## Ru(cyclo[C(C(CH3)2)CHCHC(CH3)CHCH]) adsorbed on Ru(10-11)
RPBE//rev-vdW-DF2 results
remark: the same calculation in rev-vdW-DF2 missed its lab check
formation energy with Ru(s), CH4(g) and H2(g) as reference states: 10.48 eV